First-principles data

When tetragonal Ba2Zn3InGe4 (P-4m2, No. 115) is calculated with r²SCAN, the mean imaginary dielectric constant ε₂ due to interband transitions at wavelengths of 800 to 2500 nm is 14.
When monoclinic BaPb2F6 (C2/m, No. 12) is calculated with r²SCAN, the theoretical direct gap Eg^dir is 4.34 eV and the theoretical band-gap energy (incl. SOC) is 3.98 eV.
We ran r²SCAN on monoclinic MnPd12Au5 (C2/m, No. 12) and found that its average volume per atom is 16 Å^3/atom.
In experiments on BiCrO3 (C2/c), the saturation moment per atom is 0.01 μB (in a saturating field, approximate weak net moment of antiferromagnet, below 120 K). We ran r²SCAN+U on monoclinic bismuth chromite and found that its total magnetic moment per atom is 0.0 μB/atom.
We ran r²SCAN+U on monoclinic CdIn2UCl8 (P2/m, No. 10) and found that its magnitude of the spin contribution to the uranium magnetic moment in the presence of SOC is 1.75 μ_B and its net μ_spin (SOC) is 1.89 μB per formula unit.
When ThPa2Fe (Cmcm) is calculated with r²SCAN, the theoretical bandgap energy is 0.0 eV.
When orthorhombic La5Al2Se2 (Cmce, No. 64) is calculated with r²SCAN+rVV10, the worst-axis ρ0λ is 31.3 ×10⁻¹⁶ Ω m² and the spin polarization P of the electric current is 0.0 %.
When KTl3Br6 (P21/c) is calculated with r²SCAN+rVV10, the electron effective mass m* is 10.00 m₀.